Calculated properties

* ordered W0.75Mo0.25 (Cmcm): DFT (r2SCAN) ΔH_f 0.00 eV per atom
* YAg2Sb2 (Cmcm): DFT (r2SCAN) wavelength of the reflectance dip 610 nm, reflectance at the local minimum of the reflection spectrum 46 %
* CaPtH6 (R-3m): DFT (r2SCAN) EFG V_zz (Ca) 0.73 ×10²¹ V/m², Ca-site field-gradient asymmetry parameter 0.00, Ca NQCC (absolute value) 0.716 MHz, highest nuclear quadrupole resonance frequency of calcium 0.153 MHz, EFG V_zz (H) 1.31 ×10²¹ V/m², H-site field-gradient asymmetry parameter 0.17
* NaBeCrS3 (Cmcm): hybrid DFT (HSE06) computed minimum direct band gap 2.42 eV
* TlYBr4 (C2/m): r2SCAN + spin-orbit coupling energy separation of the spin-split valence bands 0.00 meV, valence-band linear Rashba/Dresselhaus spin-splitting coefficient 0.00 eV Å, conduction-band spin splitting 0.00 meV, spin-splitting parameter α of the conduction band 0.00 eV Å
* ZrAsTe (Immm): DFT (r2SCAN) wavelength of the reflectance dip 550 nm, reflectance at the local minimum of the reflection spectrum 39 %
* BaCoRuP2 (I-4m2): DFT (r2SCAN) modulus of elasticity in shear 59.9 GPa, Young's modulus E 150 GPa, lateral contraction ratio ν 0.25, D_calc 6.34 g/cm³, bulk modulus under hydrostatic loading 97.4 GPa, universal anisotropy factor A_U 0.70
* Sr2ScAlO5 (Ima2): DFT (r2SCAN) number of electrons in occupied 3d states per Sc atom 1.2, normalized first moment of the occupied Sc 3d projected density of states about the VBM -2.32 eV, number of electrons in occupied 3p states per Al atom 0.8, normalized first moment of the occupied Al 3p projected density of states about the VBM -3.39 eV, number of electrons in occupied 2p states per O atom 5.2, normalized first moment of the occupied O 2p projected density of states about the VBM -2.03 eV
* Ti3Ir2Pd (P4/mmm): DFT (r2SCAN) L* value 77, a* value -2, yellowness (b*) 0.00, chroma C* 2
* C6H2O2Cl4·3H2O (P-1): r2SCAN+rVV10 mean Bader basin volume V_Bader of C 8.0 Å3, mean Bader basin volume V_Bader of H 1.8 Å3, mean Bader basin volume V_Bader of O 16.9 Å3, mean Bader basin volume V_Bader of Cl 27.1 Å3
* Ni3Pt2 (P-1): DFT (r2SCAN) number of electrons in occupied 3d states per Ni atom 8.7, centre of gravity of the occupied Ni 3d states with respect to the Fermi energy -2.23 eV, number of electrons in occupied 5d states per Pt atom 9.0, centre of gravity of the occupied Pt 5d states with respect to the Fermi energy -3.78 eV
* Mg2MnN3 (Cmc21): DFT (r2SCAN) magnetic moment per atom 0.00 Bohr magnetons per atom
* La7VO7Se5 (Cmcm): DFT (r2SCAN) b-axis hole effective mass 8.8 m0, hole effective mass along a 10 m0, hole effective mass along c 42 m0
* CsLiFe2Cl6 (P1): r2SCAN+U+rVV10 mean Bader basin volume V_Bader of Cs 37.8 Å3, mean Bader basin volume V_Bader of Li 3.7 Å3, mean Bader basin volume V_Bader of Fe 13.6 Å3, mean Bader basin volume V_Bader of Cl 33.8 Å3
* Y2WO3(SeO3)3 (P-1): DFT (r2SCAN) electron effective mass m_e* (12° off the b-axis) 4.5 m0, m_e* (16° from [100]) 8.9 m0
* Cs2KTmF6 (Fm-3m): hybrid DFT (HSE06) (remark: 4f levels left out) computed minimum direct band gap 8.84 eV
* Tl2PtBr2Cl2 (Pmm2): r2SCAN+rVV10 E_hull 48 meV atom⁻¹, cohesive energy 3.16 eV per atom, D_calc 6.32 g/cm³, formation energy E_f calculated with spin–orbit coupling (SOC) -0.758 eV per atom
* La5Sc4 (I4/mmm): DFT (r2SCAN) computed bandgap 0.00 eV
* Cu2Au8Ga (C2/m): DFT (r2SCAN) ΔH_f -0.04 eV per atom
* BaAgCoF6 (P1): r2SCAN+U shifted to the HSE06 gap RI at 589 nm (vibration direction 26° from a) 1.65, principal refractive index at 589 nm (axis inclined 48° to c) 1.68, refractive index at 589 nm in a direction 32° from the b axis 1.73
* SbN2Se2 (C2/m), 121Sb Mössbauer resonance: r2SCAN+rVV10 isomer shift at Sb nuclei (InSb standard) -3.75 mm/s, e²qQ for Sb -0.88 mm/s, EFG V_zz (Sb) 2.01 ×10²¹ V/m², Sb-site field-gradient asymmetry parameter 0.08
* CsPSeS2 (Immm): r2SCAN+rVV10 E_hull 5 meV atom⁻¹, cohesive energy 3.42 eV per atom, D_calc 3.38 g/cm³
* Ca2NiPd3As4 (P-4m2): DFT (r2SCAN) real part of the dielectric function at 633 nm -7.1, dielectric loss factor ε″ at 633 nm wavelength 8.5
* Sr2GaGeP (P21/m): r2SCAN+rVV10 elastic stiffness C11 65.3 GPa, elastic stiffness C12 19.9 GPa, elastic stiffness C13 26.6 GPa, elastic stiffness C22 107 GPa, elastic stiffness C23 19.4 GPa, elastic stiffness C33 65.0 GPa
* Ti4ZnInC2 (P-6m2): DFT (r2SCAN) ρλ figure of merit along the worst transport axis 69.2 ×10⁻¹⁶ Ω m²
* calcium manganite (Imma): r2SCAN+U Mn NQCC (absolute value) 2.51 MHz, highest nuclear quadrupole resonance frequency of manganese 0.714 MHz
* CaNiIn4 (Cmcm): DFT (r2SCAN) Ni NQCC (absolute value) 4.69 MHz, highest nuclear quadrupole resonance frequency of nickel 2.40 MHz
* Sr2BiInO6 (Pn-3): DFT (r2SCAN) In NQCC (absolute value) 9.15 MHz, highest nuclear quadrupole resonance frequency of indium 1.52 MHz, EFG V_zz (O) 10.9 ×10²¹ V/m², O-site field-gradient asymmetry parameter 0.05, O NQCC (absolute value) 6.72 MHz, highest nuclear quadrupole resonance frequency of oxygen 2.02 MHz
* LiAgHgBr4 (Imma): r2SCAN+rVV10 mean Bader basin volume V_Bader of Li 4.0 Å3, mean Bader basin volume V_Bader of Ag 19.5 Å3, mean Bader basin volume V_Bader of Hg 26.7 Å3, mean Bader basin volume V_Bader of Br 35.0 Å3
* Sr2Ag2TeSeF2 (P4mm): DFT (r2SCAN) computed minimum direct band gap 1.51 eV, computed band-gap energy (incl. SOC) 1.35 eV
* Pb2ZnNpO8 (Cmmm): hybrid DFT (HSE06) computed bandgap 2.70 eV
* Sc3GaC (Pm-3m): DFT (r2SCAN) plasma frequency 0.68 eV, v_F,rms 2.28 ×10⁵ m/s, ρ_0λ product 252 ×10⁻¹⁶ Ω m²